Computed values

CoCu2Al3 (P3m1, No. 156), (11-20) facet, 4.1 Å film / PBEsol / γ_surf: 1.7 J m-2
hcp Au, (11-20) facet, 8.6 Å film / mBEEF (remark: doubtful: it includes the strain energy of another functional's geometry) / γ_surf: 0.7 J m-2; vs experiment: Au (fcc, Fm-3m): mean surface energy = 1.4 J/m² (solid surface tension)
PbSnSTe (Cm, No. 8), (010) facet, 10.7 Å film / HISS (remark: doubtful: it includes the strain energy of another functional's geometry) / γ_surf: 0.3 J m-2
NaLi2CrO4 (I-42m), (100) surface, 10.0 Å film / PET-OMat-S (machine-learned potential) / γ_surf: 0.7 J m-2
V5Ge (Cmmm, No. 65), (100) facet, 10.3 Å film / PBEsol / γ_surf: 2.6 J m-2
Ti5NbCo4 (P4/mmm, No. 123), (110) facet, 8.3 Å film / PBEsol / γ_surf: 2.1 J m-2
Cu3InSe4 (I-42m, No. 121), (100) facet, 14.0 Å film / HSE06 (remark: doubtful: it includes the strain energy of another functional's geometry) / γ_surf: 0.6 J m-2
VSnS4 (Imma), (110) surface, 7.4 Å film / LDA (remark: doubtful: it includes the strain energy of another functional's geometry) / γ_surf: 0.4 J m-2
In2Al (Fddd), (010) surface, 9.7 Å film / vdW-DF (remark: doubtful: it includes the strain energy of another functional's geometry) / γ_surf: 0.4 J m-2
LuPb2 (I4/mmm, No. 139), (001) facet, 11.0 Å film / r2SCAN / γ_surf: 0.4 J m-2
Fe4Ni5 (Immm, No. 71), (010) facet, 17.6 Å film / PBEsol (remark: doubtful: a label or description may not fit the structure that was computed) / γ_surf: 2.9 J m-2
YGe (I4_1/amd, No. 141), (001) facet, 21.3 Å film / PBEsol / γ_surf: 1.0 J m-2
AgAuS2 (C2/m, No. 12), (010) facet, 7.2 Å film / r2SCAN+SOC (remark: doubtful: it includes the strain energy of another functional's geometry) / γ_surf: 1.1 J m-2
NaTlO2 (I4_1/amd, No. 141), (101) facet, 12.8 Å film / SevenNet-l3i5+D3(BJ) (machine-learned potential) / γ_surf: 0.8 J m-2
Rb2PdN2O4Cl2 (Cmce), (100) surface, 7.6 Å film / PBEsol / γ_surf: 0.1 J m-2
Sc4PtIn3 (P4/mmm, No. 123), (110) facet, 11.4 Å film / r2SCAN+SOC (remark: doubtful: it includes the strain energy of another functional's geometry) / γ_surf: 1.0 J m-2